DFT results

Crystal	Symmetry	Case	Method	Remark	Result
Zn2HfO4	Pbam	(010) surface, 14.4 Å film	HSE06 hybrid DFT	-	ionization potential 6.9 eV
YCoRuGe₂	I4̄m2, #119	(100) surface, film thickness 10.1 Å	r2SCAN meta-GGA	-	density of states within about 0.2 eV of the Fermi level 0.680 states/eV per atom
Sr3MgAl8	R3m	neutral Sr-on-Mg antisite, 48-atom cell, from the pure elements	DFT-LDA	doubtful: it includes the strain energy of another functional's geometry	formation energy -1.3 eV
Ba₂PdAg₃Sb₄	P4̄m2, #115	-	r2SCAN meta-GGA	-	lattice constant a 4.863 Å; lattice constant c 11.27 Å
Sn₅Ge₅Si₂	P3m1, #156	P-for-Ge substitution (site 1 of 5), sublattice concentration 1/15	DFT (PBEsol)	doubtful	substitution energy 0.2 eV
ScZn₂Ga₂	I4/mmm, #139	(100) surface, film thickness 7.8 Å	DFT-LDA	-	calculated band gap 0.0 eV
Ba₂V₃O₉	P2₁, #4	La-for-Ba substitution (10-fold site), sublattice concentration 1/4	DFT (PBEsol)	doubtful	calculated gap between filled and empty levels 0.000 eV
Yb₂CoNi₃Si₄	C222, #21	-	HSEsol	-	calculated band gap 0.0 eV
Cd₃S₂Se	R3, #146	Sb-for-Se substitution (site 2 of 2), sublattice concentration 1/4	HSE06 hybrid DFT	doubtful: a hybrid seldom loses a moment, so this one has probably kept a false state from its start	calculated widest gap near the Fermi level 1.051 eV; calculated gap between filled and empty levels 0.000 eV; net spin moment of the cell 0.000 μB; largest spin moment on one atom 0.000 μB
CsCNSe	Pnma, #62	(010) surface, film thickness 9.5 Å	HSE12	-	calculated smallest direct gap 4.984 eV
Fe₃Ni₁₃	P6̄m2, #187	Co-for-Ni substitution (next to 12 Ni), sublattice concentration 1/39	r2SCAN meta-GGA	-	density of states within about 0.4 eV of the Fermi level 0.779 states/eV per atom; spin polarisation near the Fermi level -63.59 %; net spin moment of the cell 55.85 μB; largest spin moment on one atom 3.111 μB
Ba2LaO3	Immm	(001) surface, 11.5 Å film	rev-vdW-DF2	-	work function 2.7 eV
MgCdSe₂	R3̄m, #166	(112̄0) surface, film thickness 7.9 Å	MACE-MPA-0 (machine-learned potential)	-	surface energy 0.4 J/m²
Mg₂SiO₄	P3̄m1, #164	Ge-for-Mg substitution (site 2 of 2), sublattice concentration 1/12	HSE06 hybrid DFT	-	lattice constant a 5.985 Å; lattice constant c 4.820 Å; mean distance from the doped site to its 6 nearest neighbours 2.254 Å; change in volume per atom 2.627 %
Zr₂SbP	P6₃/mmc, #194	(112̄0) surface, film thickness 3.8 Å	r2SCAN meta-GGA	-	work function 4.6 eV
YAlGe₂O₇	C2, #5	neutral Ge self-interstitial, 33-atom supercell	LAK	-	calculated widest gap near the Fermi level 2.779 eV; calculated gap between filled and empty levels 2.779 eV
Pd2AuZn6	P-62m	(10-10) surface, 12.7 Å film	TM	-	density of states within about 0.2 eV of the Fermi level 0.336 states/eV per atom
Ta₄Co₅	-	(100) slab, approx. thickness: 12 Å, orientation: {110} (parent cubic basis), substitution: Ru for outermost Co	DFT (PBEsol)	-	work function 4.1 eV
Ga₃AlB₃N₇	R3m, #160	-	DFT (PBEsol)	-	elastic constant C13 110.4 GPa; elastic constant C33 620.5 GPa; elastic constant C44 115.0 GPa; Poisson's ratio (Hill average) 0.290; Vickers hardness (empirical estimate) 17.36 GPa
La₃Pt₄Ge₂	C2/m, #12	(110) surface, film thickness 8.0 Å	BEEF-vdW	-	work function 3.6 eV
Te2As2Se	R-3m	sheet, 2 layers	HSE06+D3	-	ionization potential 5.0 eV
Sr₂Pd₅Au₅	Pmmm, #47	Ca-for-Sr substitution (next to 6 Au and 12 Pd), sublattice concentration 1/4	MACE-MPA-0 (machine-learned potential)	-	substitution energy 0.2 eV
ZrPdAg	P6₃/mmc, #194	(112̄0) surface, film thickness 9.4 Å	HSE06 hybrid DFT	doubtful: it includes the strain energy of another functional's geometry	surface energy 1.4 J/m²
Mg₂Ga₉Al	P4/mmm, #123	Zn-for-Ga substitution (site 1 of 4), sublattice concentration 1/18	DFT (PBEsol)	-	substitution energy 0.1 eV